| Formula | Symmetry | Case | Theory | Heat-carrier mean free path (median) [nm] | κ-weighted median phonon speed [km s⁻¹] | Median lifetime of heat-carrying phonons [ps] |
|---|---|---|---|---|---|---|
| GaZnON | #26 | at a temperature of 600 K | r²SCAN | 100 | 3.3 | 22 |